When a (001)-oriented surface of CoPtNi (space group #10) (d$_{slab}$ = 12.8 Å) is calculated with DFT-PBE, the WF is 5.01 eV.
We ran DFT-PBEsol on the (001) surface of TiB (space group Pnma) (6.8 Å film) and found that its WF is 3.70 eV.
We ran revTPSS on V$_{\mathrm{Sb}}^{0}$ (next to 1 Se and 5 Te) in a sheet of Bi$_{2}$Sb$_{2}$Se$_{3}$Te$_{3}$ (20 atoms per supercell) (remark: doubtful) and found that its WF is 5.69 eV.
We ran DFT-r2SCAN on a (001)-oriented surface of WIrO$_{4}$ (space group #14) (d$_{slab}$ = 10.4 Å) and found that its WF is 5.30 eV.
We ran PBE+D3(BJ) on a (001)-oriented surface of Cu$_{3}$Al$_{2}$ (space group #12) (d$_{slab}$ = 8.5 Å) and found that its WF is 4.33 eV.
When a slab cut parallel to the (100) plane of Pt$_{2}$GeSi (t$_{film}$ ≈ 7 Å, surface ∥ parent {110}_tet, Zr replacing the outermost Ge) is calculated with DFT-PBEsol, the WF is 3.16 eV.
When a (11$\bar{2}$0)-oriented surface of ZnPbNP (space group #156) (d$_{slab}$ = 5.7 Å) is calculated with DFT-PBEsol, the WF is 5.26 eV.
We ran DFT (LDA) on a (001)-oriented surface of V$_{2}$WGe$_{6}$ (space group #21) (d$_{slab}$ = 19.9 Å) and found that its WF is 4.64 eV.
When a (100)-oriented surface of TaNbN (space group #129) (d$_{slab}$ = 4.7 Å) is calculated with DFT (LDA), the WF is 3.61 eV.
When the (11-20) surface of HfWN2 (space group P-6m2) (8.8 Å film) is calculated with DFT-PBE, the WF is 4.21 eV.
We ran DFT-PBE on a (11$\bar{2}$0)-oriented surface of MnSb (manganese antimonide) (space group #194) (d$_{slab}$ = 4.0 Å) and found that its WF is 4.37 eV.
When V$_{\mathrm{Te}}^{0}$ (next to 3 Ge) in a sheet of GeSb$_{2}$SeTe$_{3}$ (28 atoms per supercell) is calculated with DFT (LDA) (remark: doubtful), the WF is 4.17 eV.
When a (110)-oriented surface of δ-titanium nitride (d$_{slab}$ = 9.0 Å) is calculated with DFT-PBE, the WF is 3.08 eV. Experiment gives TiN (Fm-3m) a work function of 3.74 eV (approximate value).
When the (010) surface of Sb4Se3Te3 (space group C2/m) (6.2 Å film) is calculated with DFT-PBE, the WF is 4.88 eV.
We ran DFT-PBEsol on a slab cut parallel to the (100) plane of W$_{2}$MoSi$_{6}$ (approximately 12 Å in thickness, {112}-oriented with respect to the parent tetragonal axes) and found that its WF is 4.82 eV.
We ran DFT-r2SCAN on the (0001) surface of hcp Ni (space group P63/mmc) (18.1 Å film) and found that its WF is 4.91 eV. Experiment gives Ni (Fm-3m) a work function of 5.04 eV.
When a (0001)-oriented surface of Mn$_{3}$Ir (space group #194) (d$_{slab}$ = 4.0 Å) is calculated with DFT-PBE (remark: doubtful), the WF is 4.87 eV.
We ran DFT-PBEsol on a (100)-oriented surface of GeSi$_{2}$C$_{2}$Sn (space group #44) (d$_{slab}$ = 7.8 Å) and found that its WF is 4.62 eV.
When a slab cut parallel to the (001) plane of In (indium) (thickness ≈ 7 Å, Sn substituted for the outermost In) is calculated with DFT-r2SCAN (remark: doubtful), the WF is 3.97 eV.
We ran DFT (LDA) on a (11$\bar{2}$0)-oriented surface of TaNbC$_{2}$ (space group #166) (d$_{slab}$ = 4.7 Å) and found that its WF is 4.39 eV.
We ran DFT-PBEsol on a (110)-oriented surface of VTaC$_{2}$ (space group #123) (d$_{slab}$ = 6.5 Å) and found that its WF is 3.89 eV.
We ran DFT-PBEsol on a (100)-oriented surface of Pd$_{2}$SnGe (space group #31) (d$_{slab}$ = 3.6 Å) and found that its WF is 4.47 eV.
We ran PW91 on a (001)-oriented surface of FeAsS (iron arsenic sulfide) (space group #14) (d$_{slab}$ = 10.5 Å) (remark: doubtful) and found that its WF is 4.77 eV.
When a (110)-oriented surface of In$_{4}$AlN$_{5}$ (space group #12) (d$_{slab}$ = 12.1 Å) is calculated with DFT-PBEsol, the WF is 4.76 eV.